Simulation summary

r2SCAN+rVV10 predicts that Mo2SeTe3 (Imm2) (remark: doubtful: it includes the strain energy of another functional's geometry) has a heat of formation of -0.40 eV/atom.

PBE+U gives LiBa2Fe3O6 (Fmmm) an average volume per atom of 15.0 Å³ per atom.

PBEsol predicts that ScInAl2O6 (R3) has a heat of formation of -2.82 eV/atom.

PBE0 predicts that 2H-CuInO2 ([11-20], [0001] shear strain component = +2.4%) has a calculated VBM–CBM gap of 2.25 eV.

GW (G0W0 from PBE) predicts that Li2ZrMoO6 (R3) has a calculated VBM–CBM gap of 4.89 eV.

HSE06@PBE predicts that AlBAs2 (R3m) (uniaxial strain ε = +2.4% along [1-100]) has a calculated VBM–CBM gap of 0.97 eV.

r2SCAN gives InGa (Aem2) an average volume per atom of 24.0 Å³ per atom.

PET-MAD-S 1.6 (machine-learned potential) gives hexagonal ZnSe (+1.5% isotropic strain within the (0001) plane) a strain energy of 3.848 meV/atom and an avg. in-plane stress (+ = tension) of 1.776 GPa.

PBE gives Cs2AuBr4 (I4/mmm) an average volume per atom of 39.1 Å³ per atom.

PBE gives La4S5O (Cm) (-1.2% isotropic strain within the (001) plane) a calculated VBM–CBM gap of 2.13 eV.

vdW-DF gives Ag5PdSn2 (Pmm2) an average volume per atom of 20.4 Å³ per atom.

PET-OMat-S (machine-learned potential) predicts that VGeSi (I4mm) has an average volume per atom of 13.9 Å³ per atom.